Simulation summary

Q: What does r2SCAN give for B on C's site next to Cl on C's site in 4H-SiC (P63mc) (4H polytype, charge -2, on the C site with 4 Si at 1.88 to 1.90 Å and the C site with 4 Si at 1.89 Å) (remark: such values missed their lab check; the frozen core may make Si's shifts 10 to 20% too large)?
A: The initial-state Si 2p binding-energy shift from the perfect crystal (one atom 4.0 Å from the defect's centre) is -1.23 eV and the initial-state Si 2p binding-energy shift from the perfect crystal (one atom 4.5 Å from the defect's centre) is -0.54 eV.